When InTiF₆ [P1̄, triclinic] is calculated with HSE, the computed E_gap is 3.1 eV.